First-principles data

## clean Ge(100)-p(2×2) surface with asymmetric dimers, surface Ge atom (bonded to 3 Ge, and to In of the adsorbate; 0.3 Å below the adsorbate-free surface's top heavy atom; one of 2 alike) beside the adsorbed product of the step InMe2* → InMe* + Me* (earlier: InMe3 dissociates at its bond to Me), surface coverage 0.78 nm⁻²
HSE06 ΔSCF on r2SCAN+rVV10 geometries results
remark: its lab check passed, but had no case like this; a 3p hole stands in for the 3d one; the product may have lower forms
Ge 3d5/2 core-level binding energy (CLBE, from the surface's pre-adsorption vacuum level, aligned to one measured peak): 33.56 eV
Ge 3d5/2 core-level shift with respect to the substrate line: -0.26 eV